Computed values

With PBEsol, we obtain for an As-for-Ge substitution (As_Ge) (next to 3 Hf and 6 Ru) in RuHfGe (Cc, #9) (substitution level 1/12) a substitution energy of -0.09 eV.

Calculations on the (110) surface of RhAg8 (I4/mmm) (12.0 Å film) with vdW-DF2 yield a density of states within about 0.2 eV of the Fermi level of 0.403 states/eV per atom.